Q: What does revM06 give for Cu3AgZn2Sn2S8 in No. 1 (remark: doubtful: it includes the strain energy of another functional's geometry)?
A: The enthalpy of mixing ΔH_mix from the Pmc21 end members Cu2ZnSnS4 and Ag2ZnSnS4 is 5.433 meV atom⁻¹.

Q: What does DFT-PBEsol give for the (100) surface of NbVO5 in P4/nmm (6.8 Å film)?
A: The ionisation energy is 7.66 eV.

Task: estimate the optPBE-vdW result for Al substituting for Tl in Na2TlFeO4 in No. 10 (1 in 4).
Answer: net spin magnetisation per cell 0.000 μ_B and highest spin moment of any atom 3.873 μ_B

Q: What does DFT-r2SCAN give for the (110) surface plane of CrB-type HfAl in No. 63 (6.2 Å film)?
A: The WF is 3.41 eV.

Q: What does HSEsol give for a neutral vacancy on the vanadium sublattice in TaVO5 in No. 129 (28-atom cell) (remark: doubtful)?
A: The calculated maximum gap around the Fermi energy is 1.265 eV.

Q: What does DFT-HSE06 give for Cl substituting for S in Mo4GaTe4S4 in No. 119 (1 in 8)?
A: The mean density of states in a window of roughly ±0.4 eV centred on EF is 0.033 states/eV per atom, the spin polarization around the Fermi energy is -30.66 %, the net spin magnetisation per cell is 1 μ_B and the highest spin moment of any atom is 0.210 μ_B.

Task: estimate the MACE-MPA-0 (machine-learned potential) result for a neutral native S interstitial in Ba2S in No. 129 (24-atom cell, Ba-rich).
Answer: formation energy -0.21 eV

Task: estimate the DD-r²SCANH result for Sr3Ti2SnO9 in P-3m1.
Answer: calculated maximum gap around the Fermi energy 4.818 eV and calculated ε(lowest unoccupied) − ε(highest occupied) 4.818 eV

Q: What does rVV10 give for Sn substituting for P in PH4I in No. 129 (1 in 8)?
A: The ΔE_sub is 3.08 eV.

Task: estimate the optB88-vdW result for a (001) slab of LaPtGa2 (about 9 Å thick (on the ordered crystal's own axes), with In for the outermost Ga).
Answer: WF 4.32 eV

Task: estimate the DFT-r2SCAN result for Cs2AgCuBr6 in I4/mmm.
Answer: formation enthalpy -1.22 eV atom⁻¹

Task: estimate the r²SCAN+D3(BJ) result for a neutral Sr vacancy in Sr2Mg6Zn3 in P31m (33-atom cell).
Answer: mean density of states in a window of roughly ±0.4 eV centred on EF 0.579 states/eV per atom

Task: estimate the DFT-HSE06 result for the (110) surface plane of ordered RbCl0.8I0.2 in No. 139 (10.1 Å film).
Answer: ionisation energy 6.19 eV

Q: What does r²SCAN+SOC give for the (010) surface of Th2Al2C3 in Pnnm (11.5 Å film)?
A: The mean density of states in a window of roughly ±0.2 eV centred on EF is 0.181 states/eV per atom.

Task: estimate the DFT-HSE06 result for YScCS in P63mc.
Answer: calculated maximum gap around the Fermi energy 0.599 eV and calculated ε(lowest unoccupied) − ε(highest occupied) 0.599 eV

Task: estimate the rVV10 result for W2V2S5Se3 in P3m1.
Answer: B0 52 GPa